Computed values

Cs2NbCl4I2 in I4/mmm, (100) surface, 7.7 Å film by DFT-PBEsol -> surface energy 0.08 J m⁻²
NiSnSb2 in P3m1, (11-20) surface, 6.1 Å film by DFT-r2SCAN -> calculated electronic band gap 0.00 eV
F₆HgMn in R-3, no. 148, neutral H at an interstitial site (Hᵢ), supercell size: 32 atoms by DFT-r2SCAN -> total magnetic moment per cell 13 Bohr magnetons, maximum atom-resolved spin moment 3.398 Bohr magnetons
AlCu₂Te₄Zn in I-42m, no. 121 by r2SCAN+rVV10+SOC -> D(E) averaged from about 0.4 eV below to about 0.4 eV above E_F 0.426 states/eV per atom
Cr₂HfN₅Zr₂ in C2/m, no. 12, neutral Zr vacancy (V_Zr), supercell size: 30 atoms by DFT-PBEsol -> D(E) averaged from about 0.4 eV below to about 0.4 eV above E_F 0.278 states/eV per atom, spin polarisation of the electronic states near the Fermi level -5.01 %, total magnetic moment per cell 14.49 Bohr magnetons, maximum atom-resolved spin moment 2.256 Bohr magnetons
Au₃Ti₂ in P4/nmm, no. 129, (100) face, 8.4-Å-thick slab by DFT-PBEsol -> surface energy 2.08 J m⁻²
Al₂In₅Sb₇ in P1, no. 1, neutral antisite Sb on the In sublattice (Sb_In) (site 2 of 3), supercell size: 42 atoms by PBE0 -> calculated HOMO-LUMO energy gap ΔE_HL 1.042 eV
CoY₂Zn in P4/mmm, no. 123, (110) face, 7.2-Å-thick slab by HSEsol -> net spin moment 0.20 μB per atom
CoIr₂Zn, (110) film, around 8 Å in thickness by DFT-r2SCAN (remark: doubtful) -> electron work function 4.99 eV
Na3AsS4 in Pmn21 by PET-OMAD-S (machine-learned potential) -> elastic Debye temperature θ_D 177.0 K
Au₃BaPt₂ in P6/mmm, no. 191, neutral Ba vacancy (V_Ba), supercell size: 36 atoms, reference: pure elements by rMS-RPBEl (remark: doubtful: it includes the strain energy of another functional's geometry) -> energy of formation 4.60 eV
Nb₂S₈TaW in R3m, no. 160, neutral S vacancy (V_S) (site 6 of 8), supercell size: 36 atoms, reference: pure elements by r2SCAN+D3(BJ) -> energy of formation 2.61 eV
YGaAl2 in P4/mmm, neutral Y interstitial, 32-atom cell, from the pure elements by vdW-DF2 (remark: doubtful: it includes the strain energy of another functional's geometry) -> energy of formation 2.08 eV
CoGaSe₈V₃ in R3m, no. 160 by DFT-r2SCAN -> maximum atom-resolved spin moment 1.385 Bohr magnetons
Ca₂Pt₆Si₃ in P31m, no. 157 by WC -> D(E) averaged from about 0.4 eV below to about 0.4 eV above E_F 0.389 states/eV per atom
Ga₅Sr in P6/mmm, no. 191, (11-20) face, 9.1-Å-thick slab by HSEsol (remark: doubtful) -> D(E) averaged from about 0.2 eV below to about 0.2 eV above E_F 0.428 states/eV per atom